Simulation summary

1. antiperovskite K3OI, temperature: 900, bands: hse06, carriers: holes, doping: 19: AMSET without the carriers' screening of phonons (r²SCAN's bands fitted to HSE06's, with spin-orbit coupling) mobility of holes at 900 K by AMSET 0.0 cm²/(V s), mobility of holes at 900 K by AMSET along the second-best axis 0.0 cm²/(V s), share of polar phonons in the pure crystal's scattering of holes at 900 K 97 %, rate at which polar phonons scatter holes in the pure crystal at 900 K 2381.7 per ps, mobility with 10¹⁹ holes per cm³ at 900 K by AMSET 0.0 cm²/(V s), conductivity with 10¹⁹ holes per cm³ at 900 K by AMSET 0.00 S/cm
2. Ba2NiTiO5 (P4/mmm): r²SCAN+rVV10 bulk modulus 160 GPa